Q: What does r²SCAN give for MnFe8Ni3 (Pmmm) (at 10 GPa)?
A: The total magnetic moment per atom is 2.32 Bohr magnetons per atom.